First-principles data

Calculations on intermetallic Sc6Co3In2Ga (Cmmm) with r²SCAN (remark: doubtful) yield a bulk modulus K of 87 GPa.
Calculations on Mg2Cd5Se2Te5 (R3m) with SevenNet-0 (machine-learned potential) yield a bulk modulus K of 36 GPa.